Q: What does vdW-DF-C09 give for SrLaAg$_2$Ga$_2$ (space group P-3m1) (+2.4% uniaxial strain along [11-20]) (remark: doubtful)?
A: The strain energy is 3.202 meV per atom.

Task: estimate the PET-MAD-S 1.6 (machine-learned potential) result for Be$_3$ZnSe$_4$ (space group P-43m) (+1.5% biaxial strain in the (110) plane).
Answer: strain energy 4.167 meV per atom and average in-plane normal stress (+ tensile, − compressive) 2.346 GPa

Q: What does SevenNet-0 (machine-learned potential) give for Cu2Sb-type MnAlGe (space group P4/nmm) (+1% uniaxial strain along [001])?
A: The strain energy is 0.567 meV per atom and the applied uniaxial stress (σ > 0 for tension) is 1.215 GPa.

Q: What does LDA give for Al$_4$P$_2$AsSb (space group Amm2) (-1.5% biaxial strain in the (001) plane)?
A: The strain energy is 3.695 meV per atom and the average in-plane normal stress (+ tensile, − compressive) is -1.767 GPa.

Q: What does PET-OMat-S (machine-learned potential) give for rock-salt hafnium carbide (space group Fm-3m) (+1% uniaxial strain along [110])?
A: The strain energy is 1.468 meV per atom and the applied uniaxial stress (σ > 0 for tension) is 3.791 GPa.

Task: estimate the PBEsol result for BaWSe$_4$ (space group I4$_1$/amd) (-1% biaxial strain in the (001) plane).
Answer: strain energy 1.001 meV per atom and average in-plane normal stress (+ tensile, − compressive) -0.475 GPa

Q: What does SCAN give for SnSi$_5$ (space group P3m1) (+1.5% biaxial strain in the (0001) plane)?
A: The strain energy is 6.190 meV per atom and the average in-plane normal stress (+ tensile, − compressive) is 2.917 GPa.

Task: estimate the PET-OMAD-S (machine-learned potential) result for PbSiGe6 (space group I-4) (+2% biaxial strain in the (001) plane).
Answer: strain energy 5.067 meV per atom and average in-plane normal stress (+ tensile, − compressive) 1.654 GPa

Q: What does r²SCAN give for Ga7N2P2As3 (space group R3m) (-0.75% biaxial strain in the (0001) plane)?
A: The strain energy is 1.254 meV per atom and the average in-plane normal stress (+ tensile, − compressive) is -1.477 GPa.

Task: estimate the PBEsol+D3(BJ) result for cubic magnesium silicide (+2% biaxial strain in the (111) plane, other dimensions held).
Answer: strain energy 7.771 meV per atom and average in-plane normal stress (+ tensile, − compressive) 2.872 GPa

Task: estimate the rVV10 result for Hf$_2$GeS$_4$Se$_2$ (space group Cm) (-0.5% uniaxial strain along [010]).
Answer: strain energy 0.208 meV per atom and applied uniaxial stress (σ > 0 for tension) -0.560 GPa

Task: estimate the r²SCAN result for stannite-type Cu$_2$HgGeS$_4$ (+1% biaxial strain in the (110) plane, other dimensions held).
Answer: strain energy 2.144 meV per atom and average in-plane normal stress (+ tensile, − compressive) 1.687 GPa

Task: estimate the PET-OMat-S+D3(BJ) (machine-learned potential) result for InGaSSe (space group R3m) (-3% biaxial strain in the (0001) plane, other dimensions held).
Answer: strain energy 16.02 meV per atom and average in-plane normal stress (+ tensile, − compressive) -3.646 GPa

Q: What does WC give for In$_5$As$_4$Sb (space group I-4m2) (+2.4% uniaxial strain along [001], other dimensions held)?
A: The strain energy is 3.903 meV per atom and the applied uniaxial stress (σ > 0 for tension) is 1.718 GPa.

Q: What does PBEsol+D3(BJ) give for ZnAlAsS (space group R3m) (-3.6% biaxial strain in the (0001) plane, other dimensions held)?
A: The strain energy is 34.51 meV per atom and the average in-plane normal stress (+ tensile, − compressive) is -7.861 GPa.

Task: estimate the optPBE-vdW result for w-BN (space group P63mc) (+2.25% shear strain between [1-100] and [11-20]).
Answer: strain energy 3.754 meV per atom and shearing stress 8.870 GPa

Task: estimate the r2SCAN+D3(BJ)-ATM result for KYS$_2$ (space group R-3m) (+2% biaxial strain in the (11-20) plane, other dimensions held).
Answer: strain energy 7.080 meV per atom and average in-plane normal stress (+ tensile, − compressive) 2.121 GPa

Q: What does PET-MAD-S 1.6 (machine-learned potential) give for HZO (HfZrO$_4$) (space group Cmmm) (+1.5% biaxial strain in the (100) plane, other dimensions held)?
A: The strain energy is 10.06 meV per atom and the average in-plane normal stress (+ tensile, − compressive) is 8.194 GPa.

Task: estimate the r²SCAN result for In$_2$Al$_2$N$_3$P (space group Cm) (+1.5% uniaxial strain along [001]).
Answer: strain energy 1.771 meV per atom and applied uniaxial stress (σ > 0 for tension) 2.478 GPa

Task: estimate the PET-OMat-S (machine-learned potential) result for BaGa (space group R-3m) (-1.5% uniaxial strain along [11-20]).
Answer: strain energy 1.258 meV per atom and applied uniaxial stress (σ > 0 for tension) -0.698 GPa

Q: What does r2SCAN+D3(BJ)-ATM give for Ba₂Cu₂STeSe (space group No. 8) (-1% biaxial strain in the (001) plane)?
A: The strain energy is 1.244 meV per atom and the average in-plane normal stress (+ tensile, − compressive) is -0.788 GPa.

Task: estimate the PET-MAD-S 1.6 (machine-learned potential) result for GaAl$_3$As$_3$Sb (space group P3m1) (-1.2% biaxial strain in the (0001) plane).
Answer: strain energy 3.162 meV per atom and average in-plane normal stress (+ tensile, − compressive) -1.751 GPa

Q: What does r2SCAN+D3(BJ)-ATM give for aluminum phosphide (AlP) (space group P4$_2$/mnm) (-3% biaxial strain in the (100) plane)?
A: The strain energy is 12.46 meV per atom and the average in-plane normal stress (+ tensile, − compressive) is -3.099 GPa.

Task: estimate the r2SCAN+rVV10 result for MgBeZnSe$_3$ (space group P3m1) (+2.4% shear strain between [1-100] and [0001]).
Answer: strain energy 0.744 meV per atom and shearing stress 0.450 GPa